DFT results

hydroxylated (001) face of anatase-phase TiO2 bearing 4.7 terminal OH groups per square nanometer, O atom (in C4H13N2OTi; bonded to H and Ti; donating an H bond to O) of the adsorbed product of the step O-Ti(NMe2)3* + OH → O-Ti(NMe2)2(OH)* + NMe2 (earlier: Ti(NMe2)4 binds at O-H and loses NMe2 as HNMe2), 0.78 nm⁻² coverage by r2SCAN+rVV10 (remark: the real surface's full reconstruction is left out; the product may have lower forms) -> bond length O-H 0.97 Å, bond length O-Ti 1.79 Å, hydrogen-bond length from H to its acceptor (donated to O) 1.90 Å, height above the adsorbate-free surface's top heavy atom 2.0 Å
hydroxylated (0001) slab of wurtzite ZnO (bridging OH: 5.6 nm⁻²), surface O atom (bonded to H and Zn, and to Si of the adsorbate; donating an H bond to O; 0.6 Å above the adsorbate-free surface's top heavy atom) beside intact adsorbed SiF4, 0.92 nm⁻² coverage by r2SCAN+rVV10 (remark: the slab has an unscreened polarization field; a bond of the surface opens) -> bond length O-H 0.99 Å, bond length O-Zn 2.05 Å, bond length O-Si (to the adsorbate) 1.70 Å, hydrogen-bond length from H to its acceptor (donated to O) 1.72 Å